crystal; space group; theory; S K-edge XLD [Mb]; BSE core-exciton binding energy of the first S K-edge peak [eV]
trifluorosulfonium tetrafluoroborate; P-3; BSE on r2SCAN; 2.18; 7.8